Computed values

Compound, Case, Method, Shortest bond from adsorbate I to surface Cu [Å]
CH3I adsorption complex on clean Cu(111), molecularly adsorbed at 1.14 per nm², rev-vdW-DF2, 2.81